We ran LAK ΔSCF on r2SCAN geometries on an O atom (neighbours Ga at 1.87 Å (which has 4 O), In at 2.06 Å (4 O), Zn at 2.14 Å (4 O); 2.46 Å from the defect) at an O vacancy (charge +2; the missing O was bonded to 2 Ga and 1 Zn; nearest metals Zn at 1.7 Å, Ga at 2.6 Å, Ga at 2.8 Å, Ga at 3.6 Å and Ga at 3.7 Å) in low-density a-InGaZnO4 model with ρ = 5.24 g·cm⁻³ (remark: not checked against measurements; a learned potential made the glass; includes a lasting rearrangement of the glass; without the cell's charged background, about 0.2 eV higher per unit of positive charge) and found that its XPS chemical shift ΔE_b of the O 1s level relative to its mean in the defect-free film is 0.95 eV.
When an O atom (neighbours Ga at 2.05 Å (which has 5 O), In at 2.11 Å (5 O), In at 2.24 Å (6 O), In at 2.29 Å (6 O)) in amorphous In-Ga-Zn oxide (In:Ga:Zn = 4:1:1) (defect-free, quenched sample 1) is calculated with HSE06 ΔSCF on r2SCAN geometries (remark: not checked against measurements; a learned potential made the glass), the XPS chemical shift ΔE_b of the O 1s level relative to its mean in the defect-free film is 0.09 eV.
We ran r2SCAN ΔSCF on an O atom (bonded to 4 Hf at 2.14 to 2.33 Å; 4.2 Å into the amorphous HfO2 from the electrode's outer plane) in a stack of amorphous HfO2 between TaN(001) electrodes with 4.8 more O per nm² (remark: atoms' shifts narrowly missed their lab check; one small model of the interface; the stack has a lower, rebuilt form; the shift's zero is unsure by a few tenths of an eV) and found that its oxygen 1s binding energy minus its average over the amorphous HfO2 region 3 to 5.5 Å away from the metal is 0.15 eV.
When an O atom (neighbours Zn at 1.90 Å (which has 4 O), Zn at 1.91 Å (5 O), In at 2.01 Å (4 O); 1.8 Å from the defect) at an O vacancy holding one H (charge -1; as H on metal; the missing O was bonded to 2 In and 2 Zn; nearest metals Ga at 1.6 Å, In at 1.6 Å, Zn at 2.1 Å, Ga at 3.2 Å and Zn at 3.4 Å) in amorphous In-Ga-Zn oxide (In:Ga:Zn = 3:1:1) is calculated with HSE06 ΔSCF on r2SCAN geometries (remark: not checked against measurements; a learned potential made the glass; it may ionize in a larger cell; metals trap two of the electrons, and in HSE06 such forms are almost never as stable as charge +1; without the cell's charged background, about 0.2 eV higher per unit of positive charge), the XPS chemical shift ΔE_b of the O 1s level relative to its mean in the defect-free film is -1.44 eV.